Computed values

When thermal ALD, NiCp2/NH3, Ni on Ni(111) (doses: 10 Pa for 2 s then 100 Pa for 10 s, with 5 s purges) is calculated with a mean-field microkinetic model on r²SCAN+rVV10//rev-vdW-DF2 (worse than guessing on published processes) (remark: this model missed its lab check; the model has no sink for the precursor's carbon, so any that stays limits growth; saturation is unsure, as dense layers rebuild the surface; no growth of Ni, with solid C favoured; that may be false, as this functional puts deposition too far uphill; not yet steady), the net Ni atom uptake per ALD cycle at 100 °C is 0.0079 atoms/nm².